## unsupported 8-cation-layer ZrO2 (100) slab cleaved from the tetragonal P42/nmc phase, indexed on a 3.6 × 3.6 × 5.2 Å cell, with 3 × (O added as a peroxide) on each face per 37 Å² cell
one-shot HSE06 on r2SCAN+rVV10 orbitals and geometries results
remark: not checked against measurements; it may have no barrier to the lower form; only metastable; the k-mesh can miss a band edge
ionization energy of the surface with the higher vacuum level: 8.42 eV
ionisation energy on the lower-vacuum-level side: 8.02 eV
electron affinity (EA) at the higher-vacuum-level face: 3.98 eV
lower-vacuum-level-side electron affinity: 3.58 eV
calculated E_gap (counting any surface states): 4.4 eV

## freestanding (100)-oriented HfO2 thin film 6 cation layers thick, cut from the ferroelectric orthorhombic Pca2_1 phase, polar axis c, 1×2 cell, bare, doped with 1 Al for Hf and 1 F for O per 51 Å² cell, dopants in the middle layers
one-shot HSE06 on r2SCAN+rVV10 orbitals and geometries results
remark: not checked against measurements; the doped film is only metastable; the k-mesh can miss a band edge
ionization energy of the surface with the higher vacuum level: 8.45 eV
ionisation energy on the lower-vacuum-level side: 8.29 eV
electron affinity (EA) at the higher-vacuum-level face: 2.97 eV
lower-vacuum-level-side electron affinity: 2.81 eV
calculated E_gap (counting any surface states): 5.5 eV

## freestanding (001)-oriented ZrO2 thin film 6 cation layers thick, cut from the ferroelectric orthorhombic Pca2_1 phase, polar axis c, 1×2 cell, with 2 × (OH⁻ added on the positive face and H⁺ added on the negative face), doped with 1 Sn for Zr per 53 Å² cell, dopants in the outermost cation layer at the polarization's negative face
r2SCAN+rVV10 results
remark: not checked against measurements; sensitive to the arrangement of H; the k-mesh can miss a band edge
IE (positive polar face): 6.81 eV
ionization energy (IE) at the face with negative polarization charge: 5.90 eV
electron affinity of the positive polar surface: 3.29 eV
electron affinity E_vac − E_C on the side with negative bound polarization charge: 2.38 eV
calculated E_gap (counting any surface states): 3.5 eV

## freestanding (010)-oriented Hf0.5Zr0.5O2 thin film 6 cation layers thick, cut from the ferroelectric orthorhombic Pca2_1 phase, polar axis c, Hf and Zr in alternate planes, 2×1 cell, bare, doped with 2 La for Hf and 1 O vacancy per 53 Å² cell, dopants in the middle layers
one-shot HSE06 on r2SCAN+rVV10 orbitals and geometries results
remark: not checked against measurements; the doped film is only metastable; the k-mesh can miss a band edge
ionization energy of the surface with the higher vacuum level: 8.85 eV
ionisation energy on the lower-vacuum-level side: 8.18 eV
electron affinity (EA) at the higher-vacuum-level face: 4.40 eV
lower-vacuum-level-side electron affinity: 3.72 eV
calculated E_gap (counting any surface states): 4.5 eV

## a free-standing (110) film of 6 cation layers cut from rutile (P42/mnm) GeO2, 2×1 cell, bare
r2SCAN+rVV10 results
remark: not checked against measurements; the k-mesh can miss a band edge
energy from the valence band maximum to the vacuum level (average of both surfaces): 8.20 eV
electron affinity averaged over both surfaces: 6.05 eV
calculated E_gap (counting any surface states): 2.1 eV

## a free-standing (001) film of 6 cation layers cut from monoclinic (P21/c) ZrO2, 2×1 cell, bare, doped with 1 Mg for Zr and 1 O vacancy per 54 Å² cell, dopants in the middle layers
r2SCAN+rVV10 results
remark: not checked against measurements; the doped film is only metastable; the k-mesh can miss a band edge
ionization energy of the surface with the higher vacuum level: 8.10 eV
ionisation energy on the lower-vacuum-level side: 7.85 eV
electron affinity (EA) at the higher-vacuum-level face: 4.17 eV
lower-vacuum-level-side electron affinity: 3.92 eV
calculated E_gap (counting any surface states): 3.9 eV

## unsupported 6-cation-layer Hf0.5Zr0.5O2 (100) slab cleaved from the antipolar Pbca phase, indexed on a 10.0 × 5.2 × 5.1 Å cell, Hf and Zr in alternate planes, with 1 HF taken up on each face per 27 Å² cell
r2SCAN+rVV10 results
remark: the same calculation in HSE06 missed its lab check; sensitive to the arrangement of H; the k-mesh can miss a band edge
IE from the bulk valence band edge (two-face mean): 8.24 eV

## isolated slab with 6 metal-atom layers built from bulk P21/c ZrO2 in the (-111) orientation, bare, doped with 1 Y for Zr and 1 interstitial H per 44 Å² cell, dopants in the second cation layer
r2SCAN+rVV10 results
remark: not checked against measurements; the k-mesh can miss a band edge
ionisation energy at the face closer to the dopants: 6.77 eV
IE (face away from the dopants): 6.69 eV
χ (dopant-side surface): 2.99 eV
χ (surface far from the dopants): 2.91 eV
calculated E_gap (counting any surface states): 3.8 eV

## unsupported (001) nanosheet of 6 cation layers taken from the θ polymorph of Al2O3 (C2/m), indexed on a 11.8 × 2.9 × 5.6 Å cell, at -2% biaxial strain, bare
one-shot HSE06 on r2SCAN+rVV10 orbitals and geometries results
remark: this method missed its lab check; the k-mesh can miss a band edge
IE from the bulk valence band edge (two-face mean): 11.17 eV

## unsupported 6-cation-layer Hf0.5Zr0.5O2 (101) slab cleaved from the tetragonal P42/nmc phase, indexed on a 3.6 × 3.6 × 5.2 Å cell, Hf and Zr in alternate planes, with 2 H2O taken up on each face, doped with 1 Si for Hf per 45 Å² cell, dopants in the second cation layer at the face with the higher vacuum level before doping
r2SCAN+rVV10 results
remark: not checked against measurements; sensitive to the arrangement of H; the k-mesh can miss a band edge
ionisation energy at the face with the higher vacuum level before doping: 7.11 eV
ionisation energy at the face with the lower vacuum level before doping: 6.82 eV
electron affinity at the face with the higher pre-doping vacuum level: 2.48 eV
χ at the face whose vacuum level was lower before doping: 2.19 eV
calculated E_gap (counting any surface states): 4.6 eV

## freestanding (100)-oriented Hf0.5Zr0.5O2 thin film 6 cation layers thick, cut from the ferroelectric orthorhombic Pca2_1 phase, polar axis c, Hf and Zr in alternate planes, 1×2 cell, bare, doped with 1 Be for Hf and 1 O vacancy per 51 Å² cell, dopants in the outermost cation layer at the face with the lower vacuum level before doping
one-shot HSE06 on r2SCAN+rVV10 orbitals and geometries results
remark: not checked against measurements; the k-mesh can miss a band edge
ionisation energy at the face with the higher vacuum level before doping: 8.36 eV
ionisation energy at the face with the lower vacuum level before doping: 8.15 eV
electron affinity at the face with the higher pre-doping vacuum level: 3.03 eV
χ at the face whose vacuum level was lower before doping: 2.82 eV
calculated E_gap (counting any surface states): 5.3 eV

## a free-standing (101) film of 6 cation layers cut from tetragonal (P42/nmc) HfO2, indexed on a 3.6 × 3.6 × 5.2 Å cell, with 2 H2O taken up on each face, doped with 2 Gd for Hf and 1 O vacancy per 45 Å² cell, dopants in the middle layers
r2SCAN+rVV10 results
remark: not checked against measurements; the doped film is only metastable; sensitive to the arrangement of H; the k-mesh can miss a band edge; 4f levels left out
ionisation energy at the face with the higher vacuum level before doping: 6.94 eV
ionisation energy at the face with the lower vacuum level before doping: 6.03 eV
electron affinity at the face with the higher pre-doping vacuum level: 3.04 eV
χ at the face whose vacuum level was lower before doping: 2.12 eV
calculated E_gap (counting any surface states): 3.9 eV